Computed values

Within revTPSS, a (0 1 0)-oriented surface of MgBe2Se3 (Cc, No. 9) (17.3 Å film) is found to have an ionization potential of 5.85 eV.
Within mTASK, a (10-10) film of MgCd2S3 (about 10 Å thick ({211} on the underlying cubic axes)) is found to have an ionization potential of 4.98 eV.
A (0 1 0)-oriented surface of RhAsS (Pca21, No. 29) (11.5 Å film) was studied in TASK, where its ionization potential equals 4.89 eV.
Within PBEsol, a (1 1 0)-oriented surface of BeCdSe2 (I-42d, No. 122) (6.0 Å film) is found to have an ionization potential of 6.00 eV.
A nanosheet of Hf2Zr2TiSe10 (Cm, No. 8) (1 layer) was studied in rVV10, where its ionization potential equals 5.59 eV.
A nanosheet of Mo2S2SeTe (Pm, No. 6) (2 layers) was studied in LDA (remark: doubtful), where its ionization potential equals 4.77 eV.
A nanosheet of PdSnS4 (P2/m, No. 10) (1 layer) was studied in rVV10, where its ionization potential equals 6.42 eV.
Within HISS, a (1 0 0)-oriented surface of KCd2F5 (Immm, No. 71) (8.7 Å film) is found to have an ionization potential of 8.76 eV.
A sheet of Bi2S2Te (R3m) (1 layer) was studied in LDA (remark: doubtful), where its ionization potential equals 6.49 eV.
Within PBEsol, the (11-20) surface of FrOsF6 (R-3) (12.1 Å film) is found to have an ionization potential of 6.56 eV.
Within BEEF-vdW, a neutral fluorine monovacancy (V(F)) (next to 2 Ni) in a sheet of NiBi2F8 (33-atom cell) (remark: doubtful) is found to have an ionization potential of 5.73 eV.
Within HSE06, a nanosheet of AlAsSiS (remark: doubtful) is found to have an ionization potential of 6.22 eV.
Within r2SCAN, a nanosheet of CaTlI3 is found to have an ionization potential of 6.24 eV.
A (10-11)-oriented surface of CsSrBr3 (R-3, No. 148) (13.4 Å film) was studied in HSE06, where its ionization potential equals 6.75 eV.
A (1 1 1)-oriented surface of Cs2ThCl6 (Fm-3m, No. 225) (6.2 Å film) was studied in HSEsol, where its ionization potential equals 8.04 eV.
The (11-20) surface of SrCa2Te3 (P-3m1) (13.6 Å film) was studied in r2SCAN, where its ionization potential equals 4.47 eV.
Within HSE06, a neutral nitrogen antisite on the carbon site (N(C)) (next to 1 H) in a sheet of CuC3NH4I (40-atom cell) (remark: doubtful) is found to have an ionization potential of 5.02 eV.
A (0 1 0)-oriented surface of BaVSn2F8 (P-1, No. 2) (16.5 Å film) was studied in r2SCAN, where its ionization potential equals 3.14 eV.
The (10-10) surface of NiRhF6 (R-3) (5.7 Å film) was studied in r2SCAN, where its ionization potential equals 8.25 eV.
A (1 0 0)-oriented surface of ZnGeO3 (Pnma, No. 62) (5.1 Å film) was studied in PBEsol, where its ionization potential equals 6.45 eV.
Within LDA, a (0 0 1)-oriented surface of SrGeSe3 (C2/m, No. 12) (9.4 Å film) is found to have an ionization potential of 5.08 eV.
Within LDA, a nanosheet of CaO4Cl2 is found to have an ionization potential of 5.00 eV.
Within HSE12s, a neutral Se vacancy in a sheet of BiSeBr (36-atom cell) (remark: doubtful) is found to have an ionization potential of 6.21 eV.
The (100) surface of Rb3Mn2Br7 (I4/mmm) (7.9 Å film) was studied in HLE16 (remark: not the ground state), where its ionization potential equals 6.74 eV.